Ba1 Ca3 O4 (space group Pm-3m) by HSE06 -> computed lowest direct bandgap 3.865 eV, polycrystalline shear modulus in the Voigt-Reuss-Hill approximation 60.10 GPa, E_VRH 150.2 GPa, elastic constant C11 180.9 GPa, elastic constant C12 59.67 GPa, elastic constant C44 59.75 GPa
Mo1 N6 Ta1 W4 (space group P-6m2), +3% biaxial strain in the (11-20) plane by r2SCAN -> computed band gap 0.00 eV
Co4 Sc2 Ti1 Zr1 (space group P4/mmm), +3.6% biaxial strain in the (100) plane, other dimensions held by r²SCAN+rVV10 (remark: doubtful) -> density of states within about 0.2 eV of the Fermi energy 0.399 states/eV per atom, spin polarisation near the Fermi level 60.67 %, maximum spin magnetic moment on a single atom 1.385 μB, strain energy per atom 33.96 meV atom⁻¹, average of the two in-plane principal stresses (tension taken as positive) 9.252 GPa
S3 Se1 W2 (space group R3m) by rVV10 -> computed lowest direct bandgap 0.948 eV
GeZrO3 (space group R3m) by QSGW (remark: doubtful: the step to a band edge, which was taken from another method's bands, may not hold here) -> computed lowest direct bandgap 6.201 eV
FeCo2PdNi4 (space group P-4m2) by optPBE-vdW -> density of states within about 0.2 eV of the Fermi energy 1.139 states/eV per atom, spin polarisation near the Fermi level -68.27 %, maximum spin magnetic moment on a single atom 2.634 μB
Ti8FeCo3In4 (space group P1) by PBEsol -> volume per atom 16.3 Å3/atom
Cs1 Te4 Tl1 Y2 (space group P-6m2) by r2SCAN -> directional harmonic mean hole mass ⟨1/mh*⟩⁻¹ 0.716 m₀
Cd3 Mg2 O6 Zn1 (space group P2/m) by SevenNet-l3i5 (machine-learned potential) -> polycrystalline shear modulus in the Voigt-Reuss-Hill approximation 42.54 GPa, E_VRH 113.3 GPa, Hill-averaged Poisson ratio 0.332, longitudinal wave speed cL in a polycrystal 5.256 km/s, polycrystalline transverse sound velocity 2.635 km/s, ΘD (elastic) 380.6 K
C1 Se2 (space group P4_2/mnm), started as P41212 by PBEsol+D3 (remark: doubtful: it includes the strain energy of another functional's geometry) -> energy per atom referenced to the P42/mnm structure -2.95 meV atom⁻¹
Hf2O (space group P-3m1) by r2SCAN -> crystallographic density Dx 13.62 g cm⁻³, length of lattice vector a 3.197 angstrom
Sr3TaN3 (space group Cmcm) by SevenNet-0+D3(BJ) (machine-learned potential) -> heat of formation -1.00 eV/atom
Fe1 Ge3 Mn2 (space group Cmmm) by PBEsol -> lowest zone-centre optic mode frequency (negative when imaginary) 138.8 1/cm
Ge3 Mo4 Ti1 (space group I4/mmm) by PBEsol -> computed band gap 0.00 eV
PbHg3Te4 (space group P-43m) by PBEsol (remark: without LO-TO splitting) -> top zone-centre optical mode 121 1/cm
Ru3CoAl4 (space group I4/mmm), +1.5% biaxial strain in the (110) plane by LDA -> density of states within about 0.2 eV of the Fermi energy 0.662 states/eV per atom, strain energy per atom 6.535 meV atom⁻¹, average of the two in-plane principal stresses (tension taken as positive) 5.293 GPa
RbCdCO3H (space group P-6m2), on the lattice of KCdCO3H by HSE06@PBE -> computed lowest direct bandgap 3.002 eV
Kr (space group Im-3m) by r2SCAN (remark: doubtful: it includes the strain energy of another functional's geometry) -> energy relative to fcc 3.87 meV atom⁻¹
O1 Ti1 (space group P-62m) by RPA@r²SCAN -> heat of formation -2.71 eV/atom; vs experimental value: O1 Ti1 (NaCl type, Fm-3m): formation enthalpy = -517 kJ/mol, or -2.68 eV/atom
Ta2CoNiSi4 (space group Pm) by optPBE-vdW -> density of states within about 0.2 eV of the Fermi energy 0.410 states/eV per atom
Fe5Co2 (space group C2/m) by TASK -> density of states within about 0.2 eV of the Fermi energy 0.363 states/eV per atom, spin polarisation near the Fermi level -35.50 %, maximum spin magnetic moment on a single atom 2.806 μB
Al4Ni3Ag (space group P-4m2), -0.8% uniaxial strain along [001] by PBEsol -> density of states within about 0.2 eV of the Fermi energy 0.346 states/eV per atom, strain energy per atom 0.423 meV atom⁻¹, uniaxial stress (+ tensile, − compressive) -1.196 GPa
C3 S8 (space group P-1), at 4.5 GPa by rVV10 -> lowest zone-centre optic mode frequency (negative when imaginary) 56.76 1/cm
TaNb10 (space group C2/m), +0.5% biaxial strain in the (001) plane by PET-OMat-S (machine-learned potential) -> volume per atom 18.3 Å3/atom